Ti-site Si at the (131) twin boundary in the C54 phase of TiSi2 (one antisite atom per 0.73 nm², with a the shortest axis and c the longest) was studied in r2SCAN meta-GGA (remark: not checked against measurements), where its min E_seg vs. substitutional solute in bulk TiSi2 (E_seg < 0: segregation favored) equals -1.22 eV.